Task: estimate the PBEsol result for ordered AgAl0.5Ga0.5Te2 (space group Pc).
Answer: ΔHf -0.2 eV atom⁻¹

Q: What does PBEsol give for AlNbO4 (space group C2/c)?
A: The ΔHf is -2.8 eV atom⁻¹.

Task: estimate the OFR2 result for Ti5Mo2C7 (space group R-3m) (remark: doubtful: it includes the strain energy of another functional's geometry).
Answer: ΔHf -0.8 eV atom⁻¹

Task: estimate the LDA result for MgSc2Sn2 (space group P4/mbm) (remark: doubtful: it includes the strain energy of another functional's geometry).
Answer: ΔHf -0.5 eV atom⁻¹

Q: What does PBEsol give for MgHfBi (space group I4/mmm)?
A: The ΔHf is -0.3 eV atom⁻¹.

Q: What does HSE06 give for Th2PAsO (space group P2/m) (remark: doubtful: it includes the strain energy of another functional's geometry)?
A: The ΔHf is -2.0 eV atom⁻¹.

Q: What does optB86b-vdW give for AgAu3Sb (space group C2/c) (remark: doubtful: it includes the strain energy of another functional's geometry)?
A: The ΔHf is 0.0 eV atom⁻¹.

Q: What does LDA give for Cs3AlGa2Bi3H3 (space group R3) (remark: doubtful: it includes the strain energy of another functional's geometry)?
A: The ΔHf is -0.3 eV atom⁻¹.

Task: estimate the BLYP result for PtPdIn (space group C2/m) (remark: doubtful: it includes the strain energy of another functional's geometry).
Answer: ΔHf -0.3 eV atom⁻¹

Q: What does MACE-MPA-0 (machine-learned potential) give for Hf6CoZn2 (space group P-62m)?
A: The ΔHf is -0.2 eV atom⁻¹.

Q: What does PBEsol give for Mg4AgAu5InHg (space group P2/m)?
A: The ΔHf is -0.4 eV atom⁻¹.

Q: What does r2SCAN+rVV10 give for ordered WSe0.5Te1.5 (space group P21/m)?
A: The ΔHf is -0.2 eV atom⁻¹.

Q: What does r2SCAN+D3(BJ) give for NbSe3 (space group P21/m)?
A: The ΔHf is -0.8 eV atom⁻¹.

Q: What does LDA give for YSc2Al6 (space group P6/mmm) (remark: doubtful: it includes the strain energy of another functional's geometry)?
A: The ΔHf is -0.5 eV atom⁻¹.

Q: What does SCAN+rVV10 give for GeTiO4 (space group Pmmm) (remark: doubtful: it includes the strain energy of another functional's geometry)?
A: The ΔHf is -2.7 eV atom⁻¹.

Q: What does LDA give for ordered InAs0.25Sb0.75 (space group C2/m) (remark: doubtful: it includes the strain energy of another functional's geometry)?
A: The ΔHf is 0.0 eV atom⁻¹.